1. BaBi3(111) slab (Pm-3m), 5.8 Å film: TASK (remark: doubtful) density of states within about 0.2 eV of the Fermi energy 0.347 states/eV per atom
2. Sc2HfB6 (P6/mmm): r²SCAN+SOC density of states within about 0.2 eV of the Fermi energy 0.234 states/eV per atom
3. Sc3C(11-20) slab (R-3m), 8.2 Å film: HSE density of states within about 0.2 eV of the Fermi energy 0.568 states/eV per atom
4. Hf4CoBi2(101) slab (I4/mcm), 11.5 Å film: r²SCAN density of states within about 0.2 eV of the Fermi energy 0.753 states/eV per atom
5. VIrCuGa, (110) surface slab, about 10 Å thick, with Ag for the outermost Cu: r²SCAN density of states within about 0.2 eV of the Fermi energy 0.430 states/eV per atom, spin polarization near the Fermi level -48.68 %, max. atomic spin moment ms 1.686 μB
6. Pd3AuBi6Sb2(0001) slab (R-3), 7.9 Å film: r²SCAN+SOC (remark: doubtful: the cells may differ in a second way, such as a distortion that only some of them made, so their differences needn't come from the stated change) density of states within about 0.2 eV of the Fermi energy 0.518 states/eV per atom
7. Ba8Ca(100) slab (I4/mmm), 19.1 Å film: r²SCAN density of states within about 0.2 eV of the Fermi energy 1.734 states/eV per atom
8. Mg2ZnSi(010) slab (Amm2), 7.8 Å film: MS-PBEl density of states within about 0.2 eV of the Fermi energy 0.422 states/eV per atom
9. CoNi(001) slab (C2/m), 3.8 Å film: r²SCAN density of states within about 0.2 eV of the Fermi energy 1.115 states/eV per atom, spin polarization near the Fermi level -74.64 %, max. atomic spin moment ms 1.939 μB
10. Ti6In2O(10-10) slab (P-3m1), 20.3 Å film: GGA-PBEsol density of states within about 0.2 eV of the Fermi energy 1.194 states/eV per atom
11. MgNi2Al (P4/mmm): mBEEF density of states within about 0.2 eV of the Fermi energy 0.517 states/eV per atom, mean Fermi speed 5.008 10⁵ m/s
12. ZrRuNiIn(110) slab (F-43m), 6.7 Å film: BEEF-vdW density of states within about 0.2 eV of the Fermi energy 0.788 states/eV per atom
13. Sc7Rh2Se2, (010) film, about 14 Å thick (on the ordered crystal's own axes), with Ir for the outermost Rh: optB88-vdW density of states within about 0.2 eV of the Fermi energy 0.947 states/eV per atom
14. HfTa2Nb2, (0001) film, about 10 Å thick (on the ordered crystal's own axes), with Mo for the outermost Ta: GGA-PBEsol density of states within about 0.2 eV of the Fermi energy 1.175 states/eV per atom
15. Hf2ZrN2(11-20) slab (R3m), 11.2 Å film: HSE density of states within about 0.2 eV of the Fermi energy 0.377 states/eV per atom
16. Sc5PtAu4 (P4/mmm): SG4 density of states within about 0.2 eV of the Fermi energy 0.717 states/eV per atom